Simulation summary

InGaSSe (P3m1, #156), +0.75% (0001) biaxial strain
functional: r2SCAN+rVV10
calculated VBM–CBM gap: 0.80 eV

CuPt-type InAlP2, -2% (0001) biaxial strain
functional: DFT-HSE06
calculated VBM–CBM gap: 1.84 eV
experiment: Al0.5In0.5P (alloy, F-43m): smallest direct gap 2.61 eV (film, 6e+17 carriers per cm³, p-type cladding layer in laser structure, photoreflectance)